[LAK on r²SCAN geometries] amorphous InGaZnO4 (cooled at 3 K/ps), O atom (bonded to 1 In, 1 Ga and 2 Zn; 3.79 Å from the defect) at an O vacancy (charge +2; the missing O was bonded to 1 In, 1 Ga and 2 Zn; nearest metals Zn at 2.1 Å, Zn at 2.3 Å, In at 2.5 Å, Zn at 3.0 Å and Ga at 3.1 Å) (remark: such values missed their lab check; a learned potential made the glass; includes a lasting rearrangement of the glass): quadrupole coupling C_Q of ¹⁷O = 3.26 MHz